Computed values

Calculations on Na on the Mg site (Na(Mg)) in ordered Mg0.4Cd0.6Se0.4Te0.6 (I-4m2) (site fraction 1/6) with PBEsol yield a theoretical maximum bandgap in the neighbourhood of the Fermi energy of 1.048 eV and a theoretical energy of the lowest unoccupied state relative to the highest occupied state of 0.000 eV.

Calculations on Cd on the Al site (Cd(Al)) (next to 2 As and 2 Sb) in ordered AlP0.25As0.25Sb0.5 (Amm2) (site fraction 1/24) with HSE06 yield a theoretical maximum bandgap in the neighbourhood of the Fermi energy of 0.990 eV and a theoretical energy of the lowest unoccupied state relative to the highest occupied state of 0.000 eV.

Calculations on Cu on the Zn site (Cu(Zn)) in ordered Mg0.4Cd0.4Zn0.2S (Cm) (site fraction 1/5) with PBEsol yield a theoretical maximum bandgap in the neighbourhood of the Fermi energy of 1.553 eV and a theoretical energy of the lowest unoccupied state relative to the highest occupied state of 0.062 eV.

Calculations on Ge on the Ga site (Ge(Ga)) (site 1 of 2) in scandium gallium oxide (Sc3GaO6) (R-3) (site fraction 1/4) with HSE06 yield a theoretical maximum bandgap in the neighbourhood of the Fermi energy of 6.031 eV and a theoretical energy of the lowest unoccupied state relative to the highest occupied state of 0.000 eV.

With r2SCAN+D3(BJ)-ATM, we obtain for N substituting for O (next to 1 Cd and 3 Zn) in Mg2CdZnO4 (P3m1) (1 in 16) a theoretical maximum bandgap in the neighbourhood of the Fermi energy of 1.345 eV and a theoretical energy of the lowest unoccupied state relative to the highest occupied state of 0.000 eV.

With HISS+SOC, we obtain for ordered Cd0.5Hg0.25Zn0.25S (Pmm2) a theoretical maximum bandgap in the neighbourhood of the Fermi energy of 2.158 eV and a theoretical energy of the lowest unoccupied state relative to the highest occupied state of 2.158 eV.

With r2SCAN, we obtain for lithium manganese oxide (LiMnO4) (Cmcm) a theoretical maximum bandgap in the neighbourhood of the Fermi energy of 1.681 eV and a theoretical energy of the lowest unoccupied state relative to the highest occupied state of 1.681 eV.

With HSE06, we obtain for IrPTe (P213) a theoretical maximum bandgap in the neighbourhood of the Fermi energy of 1.567 eV and a theoretical energy of the lowest unoccupied state relative to the highest occupied state of 1.567 eV.